With r²SCAN, we obtain for an In atom (neighbours O at 2.08, 2.14, 2.21 and 2.30 Å; H at 1.73 Å; nearest metal Zn at 3.23 Å; 1.73 Å from the defect) at interstitial H (charge -1; as H on metal; nearest metals In at 1.7 Å, Ga at 1.9 Å, Ga at 2.9 Å, In at 3.4 Å and In at 3.5 Å) in amorphous InGaZnO4 (remark: not checked against measurements; a learned potential made the glass; usually not the lowest form at this charge; without the cell's charged background, about 0.2 eV higher per unit of positive charge; with the core hole its sign may differ) an initial-state In 1s core-level binding energy shift relative to the In average in the defect-free film of 0.37 eV and an In 1s binding energy shift in the initial-state approximation, relative to the same atom without the defect of -0.05 eV.